Calculated properties

clean (110) surface of tungsten, surface W atom (bonded to 10 W, and to C and O of the adsorbate; 0.1 Å above the adsorbate-free surface's top heavy atom; one of 6 alike) beside the adsorbed product of the step CCTBA → CO* + C11H10Co2O5* (CCTBA dissociates at its Co-C bond), adsorbed at an areal density of 0.88/nm² by r2SCAN on r2SCAN+rVV10 geometries (remark: the product may have lower forms) → Bader charge of W (ground state) 0.38 e, Bader charge of W (with the core hole, counting its charge) -0.19 e, range of the initial-state W 4f7/2 shifts over the like atoms (highest less lowest) 0.30 eV